ZnGa2Se2 (No. 166)
functional: DFT-LDA
volume per atom: 24.1 Å³/atom

LiHSe (Cc), +1.6% uniaxial strain along [001]
functional: GGA-PBEsol
remark: without LO-TO splitting
highest phonon wavenumber at q = 0 (without LO–TO splitting): 2222 cm-1

Ru5Ga (No. 65)
functional: optB88-vdW
DOS near EF (about ±0.2 eV): 1.223 states/eV per atom

K2MgGeO4 (No. 82)
functional: BLYP+U
remark: doubtful
reciprocal of the direction-averaged inverse hole effective mass: 4.229 m_e

ordered LiMg0.5Zn0.5As (No. 115)
functional: BLYP
reciprocal of the direction-averaged inverse hole effective mass: 0.174 m_e
modulus of rigidity (Hill average): 39.01 GPa
Young's modulus (Voigt–Reuss–Hill average): 92.98 GPa
C11: 100.9 GPa
C12: 24.28 GPa

Hf2ZrIr6Pt3 (No. 12)
functional: rev-vdW-DF2
DOS near EF (about ±0.4 eV): 0.532 states/eV per atom

Ta2PtPd (No. 65), biaxially strained by +1% in the (001) plane
functional: r2SCAN meta-GGA
cell length a: 5.670 angstrom
cell parameter along the b axis: 8.277 angstrom
cell parameter along the c axis: 2.781 angstrom
theoretical density: 16.88 g/cc
mean nearest-neighbor separation: 2.781 angstrom
shortest Pt–neighbor distance in the first coordination shell: 2.781 angstrom

Cs2AgRhCl6 (No. 225)
functional: TASK
electron effective mass: 0.52 m_e

Sc4GaC2Sb (No. 187)
functional: GGA-PBEsol
volume per atom: 17.1 Å³/atom

Nb3AlC2N2 (No. 156)
functional: HSE06 hybrid DFT
DOS near EF (about ±0.2 eV): 0.358 states/eV per atom

Ti4Ru3Al (Pmmm)
functional: GGA-PBEsol
bulk modulus B: 200 GPa

InAl2PAs2 (I-4m2)
functional: GGA-PBEsol
bulk modulus B: 71 GPa